compound; space group; system; theory; remark; result
zinc-blende indium monoantimonide; F-43m, No. 216; Cl interstitial defect (Cl_i), chemical potentials referenced to the elemental phases; DFT-HSE06; "an unsure finite-size correction; a lower state may be missing; not checked against measurements"; "formation energy ΔEf with the Fermi level at the center of the bandgap 0.33 eV; most stable charge state with the Fermi level at midgap 1 e; defect formation energy at the valence band maximum (q = +1) 0.15 eV"
gas-phase oxidative addition of H2 to Ru(CH2CHCH2)2 to form RuH2(CH2CHCH2)2; -; -; ωB97M-V//ωB97X-D3(BJ); this method missed its lab check on transition metals' reaction enthalpies; "enthalpy of reaction at 298 K -92.4 kJ mol⁻¹; Gibbs free energy of the products relative to the reactants at 100 °C and 1 bar -43.5 kJ mol⁻¹; Gibbs free energy of the products relative to the reactants at 200 °C and 1 bar -29.8 kJ mol⁻¹; Gibbs free energy of the products relative to the reactants at 300 °C and 1 bar -16.0 kJ mol⁻¹; Gibbs free energy of the products relative to the reactants at 400 °C and 1 bar -2.1 kJ mol⁻¹"